[r2SCAN] beta-ZnP2 [P2_1/c, #14] (remark: without LO-TO splitting): highest-frequency Γ mode without LO–TO splitting = 468 cm-1
[r2SCAN with spin–orbit coupling] ZrP2 [Pnma, #62], electrons in the conduction band (remark: The undoped crystal's own electrons and holes change the coefficient by 10 μV/K or more up to 10²¹ per cm³ at 300 K, up to 10²¹ at 600 K and up to 10²¹ at 900 K, and the second set's often at heavier doping and lower temperature too. Those values hang on the overlap, and on giving electrons and holes the same relaxation time. r2SCAN can close a real gap. HSE06 gives these bands no gap): maximum S²σ/τ at room temperature = 0.66 ×10¹⁰ W/(m K² s), maximum S²σ/τ at 600 K = 3.8 ×10¹⁰ W/(m K² s), maximum S²σ/τ at 900 K = 9.1 ×10¹⁰ W/(m K² s)
[r2SCAN with spin–orbit coupling] WY3B7 [Cmcm, #63] (remark: The undoped crystal's own electrons and holes change the coefficient by 10 μV/K or more up to 10²¹ per cm³ at 300 K, up to 10²¹ at 600 K and up to 10²¹ at 900 K, and the second set's often at heavier doping and lower temperature too. Those values, of which some even have their sign reversed, hang on the overlap, and on giving electrons and holes the same relaxation time. r2SCAN can close a real gap. HSE06 gives these bands no gap): thermoelectric power of the undoped crystal parallel to the c axis at room temperature = -23 μV/K, thermoelectric power of the undoped crystal parallel to the c axis at 600 K = -5 μV/K, thermoelectric power of the undoped crystal parallel to the c axis at 900 K = 0 μV/K
[r2SCAN] TlZr2P3O12 [R-3c, #167]: Tl RMS displacement per axis at 0 K = 0.052 Å, Zr RMS displacement per axis at 0 K = 0.033 Å, P RMS displacement per axis at 0 K = 0.040 Å, O RMS displacement per axis at 0 K = 0.064 Å
[HSE06 with spin–orbit coupling] OsSbTe [P2_1/c, #14]: thermopower S (undoped, T = 900 K) = 125 μV/K
[r2SCAN+U] VIn2MgF6 [Fm-3m, #225]: vibrational free energy at 50 K = 38 meV atom⁻¹, vibrational free energy at 100 K = 33 meV atom⁻¹, vibrational free energy at 200 K = 14 meV atom⁻¹, vibrational free energy at 298 K = -15 meV atom⁻¹, vibrational free energy at 600 K = -145 meV atom⁻¹, vibrational free energy at 1000 K = -376 meV atom⁻¹
[r2SCAN] apatite Ca5P3O12F: distance to the convex hull = 0.0 meV atom⁻¹, E_coh per atom = 5.90 eV per atom, crystal density = 3.21 g/cm^3; vs measured: density 3.19 g/cm³ (apatite)
[r2SCAN] CaMgSi [Pnma]: percent change in lattice parameter a per 1% change in volume = 0.34, Δb/b (%) per 1% ΔV/V = 0.28, axial strain εc (%) at a volume strain of 1% = 0.38
[r2SCAN+rVV10 and r2SCAN] BaAs2P [C2/m]: mean polar LO phonon energy = 16 meV
[r2SCAN+U] MgNi2AsO6 [P1], at 300 K: lattice thermal conductivity κL in the a direction = 16 W/(m K), κ_lat (b axis) = 16 W/(m K), c-axis phonon thermal conductivity kph = 15 W/(m K)
[r2SCAN] MgZrPd2Sb2 [I-42d]: maximum longitudinal piezoelectric coefficient e33* = 0.29 C/m2, maximum d33 over all directions = 2.5 pC/N, maximum piezoelectric strain constant in shear = 5.1 pC/N, magnitude of the piezoelectric charge constant under hydrostatic pressure = 0.0 pC/N, highest longitudinal piezoelectric coefficient g = 12.3 mV m/N, maximum piezoelectric coupling k² for the thickness mode = 0.2 %
[r2SCAN+rVV10] AlIn2Sb3 [I-4m2, #119]: pressure coefficient of the highest-frequency mode = 6.1 cm-1/GPa, mode gamma of the highest-energy phonon = 0.98, min. Grüneisen γ (modes ≥ 50 cm-1) = -1.3, bulk modulus B = 50 GPa
[r2SCAN] AuNa2KO2 [Pnnm, #58]: ν of the strongest IR band = 546 cm-1, IR intensity of the most intense mode = 537 km/mol, total infrared absorption intensity = 1670 km/mol, highest polar LO phonon frequency = 637 cm-1
[r2SCAN] pyrochlore Pt2Y2O7: static k value = 14.2
[r2SCAN+U] V8BaO16 [P-1, #2]: distance to the convex hull = 5 meV atom⁻¹, crystal density = 4.57 g/cm^3
[r2SCAN with spin–orbit coupling] ErAgGe [P-62m] (remark: The undoped crystal's own electrons and holes change the coefficient by 10 μV/K or more up to 10²⁰ per cm³ at 300 K, up to 10²¹ at 600 K and up to 10²¹ at 900 K, and the second set's often at heavier doping and lower temperature too. Those values, of which some even have their sign reversed, hang on the overlap, and on giving electrons and holes the same relaxation time. r2SCAN can close a real gap. In the DFT code and without spin-orbit coupling, HSE06 gives these bands no gap): thermopower S (undoped, T = 300 K) = -17 μV/K, thermopower S (undoped, T = 600 K) = -15 μV/K, thermopower S (undoped, T = 900 K) = -8 μV/K
[r2SCAN with spin–orbit coupling] W2CuNdO8 [P-1, #2], electrons in the conduction band: maximum S²σ/τ at room temperature = 9.2 ×10¹⁰ W/(m K² s), maximum S²σ/τ at 600 K = 19 ×10¹⁰ W/(m K² s), maximum S²σ/τ at 900 K = 23 ×10¹⁰ W/(m K² s)
[r2SCAN+U] Co3O4 [Fd-3m]: maximum phonon frequency = 723 cm-1, ⟨ωph⟩ = 439 cm-1, Debye temperature from the mean phonon frequency = 843 K, widest phononic band gap = 0 cm-1, vibrational energy at 0 K = 81.7 meV atom⁻¹, isochoric specific heat capacity (298 K) = 0.497 J g⁻¹ K⁻¹; vs measured: Debye temperature 525 K (298 K, diffraction, neutron temperature factor)
[r2SCAN+rVV10] Bi3SbSe6 [P21/m] (remark: without LO-TO splitting): highest-frequency Γ mode without LO–TO splitting = 205 cm-1
[r2SCAN+rVV10] CaSrTeSe [R3m, #160]: rms displacement of Se along c at 298 K = 0.098 Å, rms thermal displacement of Se atoms normal to the c axis at 298 K = 0.098 Å
[HSE06 with spin–orbit coupling] SrInAsO [P63mc], electrons: Seebeck coefficient at room temperature and a carrier concentration of 1e+18 cm⁻³ = -259 μV/K, Seebeck coefficient at room temperature and a carrier concentration of 1e+19 cm⁻³ = -97 μV/K, Seebeck coefficient at room temperature and a carrier concentration of 1e+20 cm⁻³ = -29 μV/K
[r2SCAN] Cu2Ti [Cmcm, #63], at T = 300 K: third-order force as a percentage of the second-order force for classical thermal displacements = 15, Γ_4ph as a percentage of Γ_total for heat-carrying phonons = 11, percentage contribution of tunneling to thermal conductivity = 3
[r2SCAN] Zn2Dy [Imma, #74]: vibrational free energy at 50 K = 22 meV atom⁻¹, vibrational free energy at 100 K = 16 meV atom⁻¹, vibrational free energy at 200 K = -9 meV atom⁻¹, vibrational free energy at 298 K = -46 meV atom⁻¹, vibrational free energy at 600 K = -203 meV atom⁻¹, vibrational free energy at 1000 K = -470 meV atom⁻¹
[r2SCAN+rVV10 and r2SCAN] Bi2Se2S [R3m, #160]: elastic constant C11 = 87.7 GPa, elastic constant C12 = 26.5 GPa, elastic constant C13 = 19.3 GPa, elastic constant C33 = 35.2 GPa, elastic constant C44 = 18.0 GPa, elastic constant C14 = -9.2 GPa
[r2SCAN] Ca2MgP2 [Cmc21] (remark: signs depend on the cell's orientation): piezoelectric modulus e15 = 0.04 C/m2, piezoelectric modulus e24 = -0.22 C/m2, piezoelectric modulus e31 = 0.17 C/m2, piezoelectric modulus e32 = -0.32 C/m2, piezoelectric modulus e33 = 0.39 C/m2
[r2SCAN] Ag2Cu2TiS4 [I-42m], at 300 K: lattice thermal conductivity κL in the a direction = 0.87 W/(m K), κ_lat (b axis) = 0.87 W/(m K), c-axis phonon thermal conductivity kph = 0.45 W/(m K)
[r2SCAN] Ir2AlSr6O12 [C2/m, #12], at T = 300 K: median mean free path of heat-carrying phonons = 39 nm, median group velocity of heat-carrying phonons = 3.1 km/s, median phonon scattering time for heat-carrying modes = 11 ps
[r2SCAN] RuBaOF4 [Pbcm, #57]: vibrational free energy at 50 K = 51 meV atom⁻¹, vibrational free energy at 100 K = 48 meV atom⁻¹, vibrational free energy at 200 K = 35 meV atom⁻¹, vibrational free energy at 298 K = 12 meV atom⁻¹, vibrational free energy at 600 K = -96 meV atom⁻¹, vibrational free energy at 1000 K = -296 meV atom⁻¹
[HSE06 with spin–orbit coupling] ordered Mg0.2Cd0.8Se [I-4, #82], free holes: Seebeck coefficient at room temperature and a carrier concentration of 1e+18 cm⁻³ = 523 μV/K, Seebeck coefficient at room temperature and a carrier concentration of 1e+19 cm⁻³ = 326 μV/K, Seebeck coefficient at room temperature and a carrier concentration of 1e+20 cm⁻³ = 148 μV/K, Seebeck coefficient at room temperature and a carrier concentration of 1e+21 cm⁻³ = 49 μV/K
[r2SCAN] Cu2ZnSiS4 [Pmn21], at 600 K: lattice thermal conductivity κL in the a direction = 3.5 W/(m K), κ_lat (b axis) = 3.0 W/(m K), c-axis phonon thermal conductivity kph = 3.7 W/(m K)
[r2SCAN] Bi3TeO9B [P6_3, #173]: isochoric specific heat capacity (298 K) = 0.286 J g⁻¹ K⁻¹
[r2SCAN] Sc2TeO6 [P321, #150]: maximum Pockels coefficient r_max = 0.60 pm/V, (n³r)_max = 4.91 pm/V, largest n³r divided by the dielectric constant along the field = 0.33 pm/V